Compound	System	Theory	Remark	Solution energy E_sol of La from hexagonal La2O3, with release of monoclinic HfO2 [eV per La]	Change in vacuum-level offset upon doping (face nearer the dopants minus far face) [eV]
a free-standing (101) film of 6 cation layers cut from tetragonal (P42/nmc) HfO2	indexed on a 3.6 × 3.6 × 5.2 Å cell, 1×2 cell, bare, doped with 2 La for Hf and 1 O vacancy per 89 Å² cell, dopants in the second cation layer	LDA on r2SCAN+rVV10 geometries	not checked against measurements; the doped film is only metastable	-0.504	-0.10